[transition-state theory on optB88-vdW//r²SCAN+rVV10] a-SiO2 (4.1 OH/nm²), reaction O-[C3H9Si]* + SiH(NMe2)3 → O-SiH(NMe2)2* + [C3H9Si]NMe2 (SiH(NMe2)3 = tris(dimethylamino)silane) at a full inhibitor layer of (dimethylamino)trimethylsilane (bound by SiMe3(NMe2) + H* → SiC3H9* + C2H7N; 2.8 per nm²), less one molecule per cell,, 1.45 nm² cell, gas at 10 Pa (remark: not checked against measurements; one patch of a glass that a learned potential made; the slab has a lower form; with estimated vibrations): log10 of the first-order rate constant for reaction of the adsorbed species, in s⁻¹, at 250 °C = -13.0
[r²SCAN+rVV10] a free-standing (011) film of 8 cation layers cut from polar orthorhombic (Pca21) ZrO2, polar axis c, with 1 × (3 O replaced by 2 N) on each face per 38 Å² cell (remark: not checked against measurements; it may have no barrier to the lower form; only metastable; the k-mesh can miss a band edge): electron affinity from the bulk CBM at the positive polar surface = 1.37 eV, electron affinity E_vac − E_C (bulk E_C, surface with negative bound polarization charge) = 2.31 eV
[ωB97X-D3(BJ)] gaseous Ir(OAc)3, name: tris(acetato)iridium: charge on the Ir atom from Hirshfeld population analysis (HPA) = 0.36 e, Hirshfeld charge on each acetato ligand = -0.12 e
[ωB97M-V//ωB97X-D3(BJ)] gaseous VO, name: vanadium monoxide: cation relaxation energy (E_relaxed − E_neutral geometry) = -0.06 eV, change in anion energy upon geometry optimization from the neutral structure = -0.02 eV
[HSE06-D3(BJ)//r²SCAN+rVV10] F-terminated m-HfO2(-111) (18.3 F nm⁻²), reaction Hf* + 4 F* + 3 Hhfac(g) → Hf vacancy + HfF(hfac)3(g) + 3 HF(g) at a top Hf atom (originally bonded to already come out onto the surface, 6.3 Å from its site, and has 6 F), in a rebuilt form of the surface, 1.31 nm² cell (remark: r2SCAN+rVV10 missed its lab check on which materials etch; the surface has many rebuilt forms, and lower ones may exist; the surface is metastable, as it has a lower form): overall ΔE per removed atom = 2.18 eV
[r²SCAN (VASP)] gallium(III) arsenide (GaAs) (F-43m, No. 216), Cd on Ga's site at the intrinsic stacking fault on (111), charge -1 (remark: not checked against measurements; uncertain by about 0.005 eV from the potential step across the fault): dopant segregation energy at the site closest to the fault plane, taken from the side of the polar fault with the lower dopant energy, negative values meaning segregation is favored = -0.035 eV
[PBE0-D3(BJ)] gas-phase reaction Ti(NHMe)(OMe)3 → Ti(OMe)3 + NHMe (remark: not checked against measurements): bond dissociation enthalpy at 298 K = 299.1 kJ/mol, ΔS of reaction at T = 298 K and p = 1 bar = 199 J/(mol K)
[r²SCAN on HSE06 geometries] silicon (Si), substitutional N impurity complexed with a lattice vacancy, charge 0, spin 1/2, about Cs symmetry, nucleus: Si with 4 Si at 2.35 to 2.37 Å, 3.82 Å from the atom with the most spin, mean of 2 alike (remark: the isotropic part lacks core polarization): A_iso(²⁹Si) = -31.9 MHz, ²⁹Si anisotropic hyperfine parameter b (with A∥ = a + 2b) = -4.68 MHz
[r²SCAN with half a core hole] a-In–Ga–Zn–O with cation ratio In:Ga:Zn = 5:1:6, O atom (neighbours Zn at 1.91 Å (which has 4 O), In at 2.06 Å (5 O), In at 2.20 Å (6 O), Zn at 2.26 Å (5 O)), defect-free, quenched sample 2, 1 eV broadening, energy scale calibrated to ZnO's measured peak (remark: not checked against measurements; a learned potential made the glass): O K-edge XAS peak cross-section (1st of 4 peaks) = 0.84 Mb, cross section at the 2nd of 4 maxima in the O K-edge NEXAFS = 0.84 Mb, σ_peak (O K-edge XAS, peak 3 of 4) = 0.85 Mb, peak absorption cross section σ_peak at the oxygen K edge (4th peak out of 4) = 0.51 Mb
[r²SCAN with semicore states] amorphous InGaZnO4 of low density (4.75 g/cm³), O atom (bonded to 1 In, 1 Ga and 1 Zn at 1.80 to 2.13 Å), defect-free, quenched sample 3 (remark: such values missed their lab check; a learned potential made the glass): nuclear quadrupole coupling constant C_Q of ¹⁷O = 5.78 MHz
[B2GP-PLYP-D3(BJ)//ωB97X-D3(BJ)] gaseous CFI2, name: fluorodiiodomethyl radical: adiabatic ionization energy (AIE) = 7.60 eV
[r²SCAN+rVV10] initially bare TiN(100) after substitution of 11.2 N/nm² by O, 0.71 nm² cell (remark: the slab may be too thin): mean Bader charge of added O bonded to 5 Ti = -1.45 e, mean O-Ti bond length for added O bonded to 5 Ti = 2.183 angstrom
[rev-vdW-DF2] the reaction Ta((CH3)3CN)(N(CH3)2)3* → Ta((CH3)3CN)(CH3NCH2)(N(CH3)2)2* + H* on Al-terminated Al3Ta(110) (remark: this method missed its lab check; the barrier may be too low, as DFT didn't follow the whole path): transition-state energy relative to the adsorbed reactant = 1.22 eV, transition-state energy referenced to the vapour-phase reactant = -1.35 eV
[r²SCAN+rVV10//rev-vdW-DF2] dissociation of adsorbed C2H5 into adsorbed C2H4 and H on Ni(111) (remark: not checked against measurements): energy change of the surface reaction, each species adsorbed on its own = -0.33 eV
[DFT (PBEsol)] Ti adatom on Pt(111) (remark: the same calculation in r2SCAN+rVV10 missed its lab check on metal adatoms): adsorption energy referenced to the isolated gas-phase atom (negative if bound) = -7.357 eV
[PBE0-D3(BJ)/SMD//B3LYP-D4] the aqueous cleavage of the Si-C bond of Si(CH3)3-CH3 (a cluster model of a low-k organosilicate) by acid hydrolysis with H3O⁺, 3 further explicit waters, etchant at 1 mol/L, an alternative to the lowest path found, direct path with no adduct (remark: this method missed its lab check; probably too high, as the hydronium must stay beside the bond): maximum Gibbs energy rise from the reactants or any minimum to a later transition state at 25 °C = 157.4 kJ/mol